Calculated properties

[PBEsol on r2SCAN+rVV10 geometries] substrate-free ultrathin film of anatase-type TiO2 (parent space group I41/amd, (112) orientation, 6 cation layers), H2O coverage of 1 per 29 Å² on each side (remark: the same calculation in r2SCAN+rVV10 missed its lab check): surface energy (mean of both faces, relative to the crystal and free H2O at 0 K) = 0.2 J/m², energy change from the bare film (per H2O taken up, negative if favorable) = -1.204 eV